Calculated properties

monoclinic Ga3PAs2 [C2] was studied in HSE06, where its computed minimum direct band gap equals 1.830 eV.
Within sX-LDA, a (001)-oriented surface of orthorhombic SrPb2F6 [Immm] (18.6 Å thick film) is found to have a computed minimum direct band gap of 5.843 eV.
Within HISS, a (11-20)-oriented surface of rhombohedral CaHgBr2 [R-3m] (8.3 Å thick film) is found to have a computed minimum direct band gap of 3.361 eV.
Within HISS, the (11-20) surface of KZnP [P63/mmc] (10.1 Å film) is found to have a computed minimum direct band gap of 2.231 eV.
Within LDA, a (11-20)-oriented surface of trigonal InAlAs2 [P3m1] (16.6 Å thick film) is found to have a computed minimum direct band gap of 0.859 eV.
A (110)-oriented surface of orthorhombic In2AlAs3 [Cmc21] (4.1 Å thick film) was studied in HSE06, where its computed minimum direct band gap equals 2.766 eV.
Within r²SCAN, a (100)-oriented surface of orthorhombic Cs2Te3 [Immm] (8.8 Å thick film) is found to have a computed minimum direct band gap of 0.799 eV.
Within HSE06, a (001)-oriented surface of orthorhombic silver sulfide (Ag2S) [P212121] (3.5 Å thick film) is found to have a computed minimum direct band gap of 1.499 eV. Measurements on bulk Ag2S (P21/c) find a band gap of 1.1 eV (approximate).